Crystal; Method; Remark; Ea from the adsorbed reactant [eV]
*CH3CH2CH2C → *CH3CH2CHC + *H over Ru(10-11); rev-vdW-DF2; this method missed its lab check; 0.51